## hydroxyl-covered hexagonal La2O3(0001) bearing 10.0 OH groups per square nanometer, F atom (bonded to Mo; accepting an H bond from O; one of 4 alike) of intact adsorbed MoF6, adsorbed at an areal density of 0.83/nm²
r2SCAN+rVV10 results
remark: one of several forms of this termination; the surface is metastable, as it has a lower form; a bond of the surface opens
F-Mo bond distance: 1.91 Å
H···acceptor distance of the hydrogen bond accepted from O: 2.00 Å
vertical offset Δz from the highest non-H atom of the pre-adsorption surface: 1.8 Å

## gas-phase MoI4···SiH2Cl2 adduct formed prior to ligand exchange to MoHI3 and SiHCl2I, triplet spin state
PBE0-D3(BJ)//ωB97X-D3(BJ) results
remark: not checked against measurements
ΔH_298 with respect to the isolated reactants: -12.5 kJ/mol

## 6-layer stack of BN in Ab Bc Ca Ab Ca Ab stacking, stacking notation starts at the bottom, capitals mark anions
r2SCAN+rVV10 results
remark: not checked against measurements
fraction of the VBM probability density in layer 6 from the bottom: 0.00 %
CBM at M vs. vacuum (top surface): -1.111 eV
layer 1 character of the conduction-band minimum (bottom layer = 1): 2 %
layer 2 character of the conduction-band minimum (bottom layer = 1): 12 %
layer 3 character of the conduction-band minimum (bottom layer = 1): 26 %
layer 4 character of the conduction-band minimum (bottom layer = 1): 45 %

## Si (silicon), Au substitutional adjacent to a vanadium interstitial, charge +2, spin 1, about C2v symmetry, nucleus: V with 9 Si at 2.45 to 2.77 Å and 1 Au at 2.75 Å, part of the defect and with the most spin
r2SCAN on HSE06 geometries results
remark: not checked against measurements
⁵¹V quadrupolar coupling constant: 3.32 MHz

## gas-phase protonolysis MoO2I2 + HN(CH3)2 → MoO2(N(CH3)2)I + HI
CCSD(T)//ωB97X-D3(BJ) results
remark: the same calculation in ωB97M-V missed its lab check on activation energies; its basis overbinds saddles with such heavy atoms, so the barrier is probably too low
singlet TS enthalpy relative to isolated reactants (T = 298 K): 29.3 kJ/mol

## diffusion of the O self-interstitial along the (111) twin boundary in monoclinic HfO2, q = -2
DFT-PBEsol results
remark: the same calculation in r2SCAN missed its lab check; no finite-size charge correction; the two grains differ in potential
migration activation energy Ea,m parallel to [1-10]: 1.69 eV
Ea for in-plane migration perpendicular to [1-10]: 1.79 eV
lowest-direction migration energy relative to bulk: 1.47 eV

## clean (110) surface of tantalum, C atom (in C14H17Ru; bonded to 2 H and 2 C; one of 2 alike) of reacted Ru(EtCp)2 (split into C14H17Ru (on Ta) and H (on Ta)), adsorbed at an areal density of 0.81/nm²
r2SCAN ΔSCF on r2SCAN+rVV10 geometries results
remark: not checked against measurements; other products may be lower
initial-state part of the C 1s shift (relative to C bonded to 2 H and 2 C in gaseous Ru(EtCp)2, after adding the adsorbate-free surface's work function): 1.51 eV

## hydroxylated (101) face of α-cristobalite SiO2 with 4.9 OH nm⁻² present as single silanols, band of the O-H stretch of hydrogen-bonded OH bonded to La and Si (one mode per cell) at the reacting site after the step La-O-H* + HfCl4 → La-O-HfCl3* + HCl (earlier: LaCp3 binds at O-H and loses Cp as CpH, then H2O replaces the grafted group's Cp with OH, releasing CpH (twice)), 1.6 nm² supercell
rev-vdW-DF2 results
remark: such values missed their lab check in r2SCAN+rVV10; the product may have lower forms
harmonic normal-mode frequency: 2980 1/cm

## O-vacancy defect close to the Al2O3-on-InP(001) interface (InP termination: In), 0.1 Å into the amorphous Al2O3 from interface 1, the upper cation-terminated (001) face of InP against Al2O3
hybrid DFT (HSE06) results
remark: one site in one model; a metastable level; includes a wider rearrangement of the stack; this method missed its lab check
energy of the +1/0 transition level relative to the valence-band edge of InP: 0.22 eV

## cubic yttria, Hf-H pair (Hf_Y–H_i), charge +1, spin 1/2, on the Y site with 6 O at a mean 2.28 Å, about C1 symmetry, nucleus: Hf with 6 O at 2.11 to 2.12 Å, part of the defect, 4.42 Å from the atom with the most spin
PBEsol on HSE06 geometries results
remark: this charge is never the stable one; the isotropic part lacks core polarization
isotropic component of the ¹⁷⁷Hf hyperfine tensor: 7.16 MHz
¹⁷⁷Hf dipolar HFC A_dip (A∥ = A_iso + 2A_dip): 0.76 MHz

## antipolar orthorhombic (Pbca) HfO2 with Gd on 6.25% of the cation sites and compensating vacancies on 1.56% of the O sites, clamped to the polar phase's (111) plane at +1% biaxial strain, in its own lowest orientation, one quasi-random Hf30Gd2O63 cell
DFT (r2SCAN) results
remark: not checked against measurements
shortest lattice parameter of the pseudocubic cell: 5.082 Å
intermediate-length cell edge in the pseudocubic setting: 5.108 Å
long-axis lattice parameter of the pseudocubic cell: 5.262 Å

## In diffusion along the Rh(111)/Ti-terminated TiN(111) coincidence interface, 16:13 coincidence cell, rotation angle 13.9°, TiN strained by -0.4% and -0.4%
DFT-PBEsol results
remark: the same calculation in r2SCAN missed its lab check; an idealized interface
energy difference between substitutional In and the most stable state of In there: 0.00 eV

## a-GaZnO (Ga:Zn = 1:2), Ga atom (bonded to 4 O at 1.82 to 1.86 Å) (the higher in coupling of 2 such), undefected host, quenched structure no. 3
HSE06 on r2SCAN geometries results
remark: such values missed their lab check; a learned potential made the glass
⁷¹Ga C_Q: 11.3 MHz

## CCOH adsorbed on the Ir(100) surface
RPBE//rev-vdW-DF2 results
remark: the same calculation in rev-vdW-DF2 missed its lab check
formation energy w.r.t. CH4(g) + H2O(g) + H2(g): 3.07 eV

## the aqueous cleavage of the Si-N bond of Si(NHSiH3)(NH2)2-NH2 (a cluster model of silicon nitride) by HO2⁻ (keeping its O-O bond), 3 further explicit waters, etchant at 1 mol/L, associative path
PBE0-D3(BJ)/SMD//B3LYP-D4 results
remark: this method missed its lab check
product-complex free energy at 25 °C, referenced to the free reactants: -21.7 kJ/mol

## a single Zn adatom at a close-packed step of V(110)
transition-state theory on r2SCAN+rVV10 with PBEsol's prefactor results
remark: this method missed its lab check on barriers
per-path rate constant for hopping along the foot of the step at 25 °C: 2.9e+09 s⁻¹
per-path rate constant for hopping along the foot of the step at 100 °C: 1.1e+10 s⁻¹
per-path rate constant for hopping along the foot of the step at 250 °C: 5e+10 s⁻¹

## the reaction AlCl3* → AlCl2* + Cl* on Al-terminated Al3Ti(110) precovered with 15.0 F per nm², 1.4 nm² cell
rev-vdW-DF2 results
remark: this method missed its lab check on clean surfaces' barriers; the saddle has no imaginary mode on a rigid slab; the surface itself rearranges; counts from the reactant's rearranged layer; may include a further rebuilding of the surface; it binds differently on the clean surface
ΔETS relative to the clean surface (gas-phase reference for both): 1.35 eV

## clean (100) surface of germanium with p(2×2) ordering of buckled dimers, Ta atom (in C8H24N4Ta; bonded to 4 N, and to Ge of the surface) of reacted Ta(NMe2)5 (split into C8H24N4Ta (on Ge) and C2H6N (on Ge)), adsorbed at an areal density of 0.78/nm²
PBEsol ΔSCF on r2SCAN+rVV10 geometries results
remark: its lab check passed, but had no case like this; its calibration, in a metal, may not carry over; other products may be lower; less sure, as electrons probably drifted into a level that the hole pulls down; less sure for a transition metal in a compound
EB(Ta 4f7/2) (adsorbate-free surface E_vac = 0, calibrated to one experimental line): 28.89 eV

## HfO2 in the tetragonal P42/nmc phase with 3.12% magnesium and 6.25% tantalum substitution on the cation sublattice, relaxed lattice parameters and positions (zero stress), one Hf29Ta2MgO64 SQS, no configurational averaging
r2SCAN+rVV10 results
effective CN of Ta: 5.2
average bond length lav of Ta: 1.975 Å
effective CN of Hf: 6.5
average bond length lav of Hf: 2.131 Å
effective CN of Mg: 5.5
average bond length lav of Mg: 2.100 Å

## amorphous InGaZnO4 with a surface OH concentration of 6.9 per nm², reaction O-Hf(NEtMe)3* + H2O → O-Hf(NEtMe)2(OH)* + HNEtMe (co-reactant's ligand exchange; following O-H* + Hf(NEtMe)4 → O-Hf(NEtMe)3* + HNEtMe; the grafted Hf is bonded to two O of the surface), surface cell area 1.16 nm²
rev-vdW-DF2//r2SCAN+rVV10 results
remark: not checked against measurements; one patch of a glass that a learned potential made; the reference surface relaxed to a lower form
reactant adsorption energy (negative if bound): -0.85 eV
net reaction energy including product desorption, from separated reactants to separated products: -0.30 eV
energy of the separated products relative to the separated reactants, at the best site found: -0.80 eV
energy of the adsorbed products relative to the separated reactants, before desorption: -1.16 eV
desorption energy of the gaseous product: 0.86 eV

## a-InZnO (In:Zn = 1:3), In atom (with a share of the trapped electrons; neighbours O at 2.16, 2.23, 2.25, 2.37 and 2.56 Å; nearest metal Zn at 2.91 Å; 3.02 Å from the defect) at interstitial H (charge -1; as a hydroxyl; nearest metals In at 2.4 Å, In at 2.5 Å, Zn at 2.6 Å, Zn at 2.8 Å and In at 3.0 Å)
HSE06 on r2SCAN geometries results
remark: such values missed their lab check, which had only other elements; a learned potential made the glass; it may ionize in a larger cell; metals trap two of the electrons, and in HSE06 such forms are almost never as stable as charge +1
QCC C_Q for In-115: 133 MHz
asymmetry ηQ of the quadrupole coupling tensor: 0.19

## In-Ga-Zn oxide (amorphous, 1:3:2 metal atomic ratio), O atom (bonded to 2 In and 1 Zn; 3.26 Å from the defect) at an O vacancy (charge 0; the missing O was bonded to 1 In and 2 Zn; nearest metals Zn at 1.8 Å, In at 1.8 Å, Zn at 1.8 Å, In at 3.4 Å and In at 3.4 Å)
LAK on r2SCAN geometries results
remark: such values missed their lab check; a learned potential made the glass
nuclear quadrupole coupling constant C_Q of ¹⁷O: 4.96 MHz

## wurtzite GaN co-doped with Be (4.17% of cation sites) and Hf (4.17% of cation sites), relaxed lattice parameters and positions (zero stress), one Ga44Be2Hf2N48 SQS, no configurational averaging
DFT (r2SCAN) results
remark: not checked against measurements
longitudinal wave velocity along the c axis at constant electric displacement: 7.81 km/s

## reaction H2* → 2 H* on Si-terminated Mo3Si(110) precovered with 8.9 Si per nm², 1.35 nm² surface supercell
rev-vdW-DF2 results
remark: this method missed its lab check on clean surfaces' barriers; DFT didn't follow the whole path
Ea from the adsorbed reactant: 0.41 eV
Ea of the reverse step, with the products adsorbed apart as the reference: 1.14 eV
ETS − E(gas-phase reactant): 0.34 eV